Calculated properties

We ran r2SCAN on SiTeS(20-1) (C2/m, No. 12) (remark: perhaps lowered by a distortion) and found that its surface energy σ is 0.04 J/m2.
We ran learned potential, on a structure that it relaxed and DFT didn't on SrGa4O7(100) (C2/c, No. 15) and found that its fluorine adsorption energy predicted by a machine-learning interatomic potential on a structure optimised by the potential rather than by DFT is 1.17 eV.
When the (10-5) surface of As2O3 (P21) is calculated with r²SCAN+rVV10 (remark: perhaps lowered by a distortion), the surface energy σ is 0.41 J/m2.
We ran r2SCAN on double perovskite Ca2AlNbO6 and found that its optical dielectric constant calculated with r2SCAN is 4.24.
We ran a fit to the RPA's screening (on r²SCAN's bands) on wurtz-kesterite Ag2ZnSiS4 and found that its inverse screening length is 1.28 Å⁻¹.
When Rb2TiBr4F2 (I4/mmm, No. 139) is calculated with HSE06+D3, the calculated E_gap is 2.71 eV.
When Ag2BeSnSe4 (I-4) is calculated with r2SCAN, the atomic volume is 24.5 A^3/atom.
When Rb2AgNbSe4 (Fddd, No. 70) is calculated with HSE06 with spin-orbit coupling, the calculated E_gap is 2.59 eV.
We ran r²SCAN, against HSE06's band edges on a substitutional germanium impurity at the arsenic site in zircon-type dysprosium orthoarsenate (remark: 4f levels left out) and found that its energy separation between the deepest defect level and the nearest band edge is 1.74 eV and its EA − EV of the dopant is 1.74 eV.
We ran r²SCAN+rVV10 on MoAs2Te2O10 (C2/c, No. 15) and found that its modulus of elasticity in shear is 16 GPa and its E-modulus is 39 GPa.
We ran r2SCAN on Zn2AsN3 (Cmc21) and found that its optical dielectric constant calculated with r2SCAN is 5.76.
When a native gallium interstitial in Sr3Ga3SbSi2O14 (P321, No. 150) is calculated with a hydrogen-like model (on r²SCAN's band mass) (remark: a hydrogen-like estimate), the donor CTL below the CB minimum is 0.04 eV.